Simulation summary

compound & system & theory & remark & top-interface CBO shift from the stoichiometric-interface value [eV] \\
\hline
polar Pca2_1 Hf₀.₅Zr₀.₅O₂(001) slab between the (110) faces of two molybdenum electrodes shorted together & 8 cation monolayers, ordered alloy, bcc Mo epitaxially strained to the film, abrupt interfaces, single domain, cubic fluorite reference for P, modified top interface (outermost cations all La, 1/2 O vacancies per outermost cation), P directed from the top electrode into the film & LDA on r2SCAN+rVV10 geometries & not checked against measurements & 0.58 \\
polar Pca2_1 Hf₀.₅Zr₀.₅O₂(001) slab between the (110) faces of two tungsten electrodes shorted together & 8 cation planes thick, ordered alloy, bcc W strained to fit the film, abrupt single-domain model, polarization counted from cubic fluorite, with 1 O added for each outermost cation at its top interface, polarized away from the top interface & r2SCAN+rVV10 & not checked against measurements & 0.49 \\